Calculated properties

Ti$_5$Ni$_3$ (space group P4/mmm), (110) surface plane, 8.4 Å thick | SevenNet-0 (machine-learned potential) | surface energy γ: 1.61 J/m2
CaMnNiP2 (space group I-4m2) | HSE (remark: doubtful: it includes the strain energy of another functional's geometry) | heat of formation: -0.50 eV atom⁻¹
Al$_4$S$_4$TeSe (space group Cm) | HSE06+D3(BJ) | calculated E$_g$: 1.60 eV
RbCaSb, (100)-oriented film, thickness ≈ 11 Å, Mg substituted for the outermost Ca | HSEsol | calculated E$_g$: 1.48 eV
Ca$_4$Cd$_2$AsPSb$_2$ (space group Cm) | r²SCAN | density: 4.423 g/cm³ | mean nearest-neighbor separation: 2.818 Å | cell parameter a: 16.45 Å | lattice constant b: 4.405 Å | c: 7.615 Å | β (conventional cell): 90.14 degrees
Mg3La4 (space group P2/m), neutral La-on-Mg antisite, 28-atom cell | HSE | electronic density of states near the Fermi level (within about 0.4 eV): 1.049 states/eV per atom
MoCo2Al (space group P4/mmm), (110) surface, 7.6 Å film | LDA | work function Φ: 4.91 eV
Ir3Rh, (111) film, about 9 Å thick, with Zr for the outermost Rh | rev-vdW-DF2 (remark: doubtful) | electronic density of states near the Fermi level (within about 0.2 eV): 0.895 states/eV per atom